First-principles data

MnAlSi in #107, at 300 K | r2SCAN meta-GGA | lattice thermal conductivity within one 100 nm grain (a): 25 W/(m K) | lattice thermal conductivity within one 100 nm grain (b): 25 W/(m K) | lattice thermal conductivity within one 100 nm grain (c): 23 W/(m K)
In₅As₃S₃ in #25, at 300 K | r2SCAN+rVV10 | lattice thermal conductivity within one 100 nm grain (a): 3.8 W/(m K) | lattice thermal conductivity within one 100 nm grain (b): 1.4 W/(m K) | lattice thermal conductivity within one 100 nm grain (c): 1.9 W/(m K)
NaAcPo₂ in #166, at 300 K | r2SCAN+rVV10 | lattice thermal conductivity within one 100 nm grain (a): 1.3 W/(m K) | lattice thermal conductivity within one 100 nm grain (b): 1.3 W/(m K) | lattice thermal conductivity within one 100 nm grain (c): 0.56 W/(m K)
germanium phosphide (GeP) in #160, at 600 K | r2SCAN+rVV10 | lattice thermal conductivity within one 100 nm grain (a): 17 W/(m K) | lattice thermal conductivity within one 100 nm grain (b): 17 W/(m K) | lattice thermal conductivity within one 100 nm grain (c): 0.73 W/(m K)
SiSeS in #65, at 600 K | r2SCAN+rVV10 | lattice thermal conductivity within one 100 nm grain (a): 0.45 W/(m K) | lattice thermal conductivity within one 100 nm grain (b): 0.32 W/(m K) | lattice thermal conductivity within one 100 nm grain (c): 8.1 W/(m K)
CuSnF₆ in #15, at 300 K | r2SCAN meta-GGA | lattice thermal conductivity within one 100 nm grain (a): 2.2 W/(m K) | lattice thermal conductivity within one 100 nm grain (b): 2.2 W/(m K) | lattice thermal conductivity within one 100 nm grain (c): 2.6 W/(m K)
In₂SiTe in #122, at 300 K | r2SCAN+rVV10 | lattice thermal conductivity within one 100 nm grain (a): 3.3 W/(m K) | lattice thermal conductivity within one 100 nm grain (b): 3.3 W/(m K) | lattice thermal conductivity within one 100 nm grain (c): 2.5 W/(m K)
CaNiP2O7 in P-1, at 600 K | r2SCAN+U | lattice thermal conductivity within one 100 nm grain (a): 1.6 W/(m K) | lattice thermal conductivity within one 100 nm grain (b): 2.1 W/(m K) | lattice thermal conductivity within one 100 nm grain (c): 1.8 W/(m K)